Computed values

r²SCAN+D3(BJ)-ATM run on ordered In0.25Ga0.625Al0.125P [P3m1, #156], neutral vacancy on the In sublattice (V(In)) (site 1 of 2), 48-atom supercell (remark: doubtful) finished: total spin magnetic moment of the cell = 0.374 Bohr magnetons, maximum spin magnetic moment on a single atom = 0.048 Bohr magnetons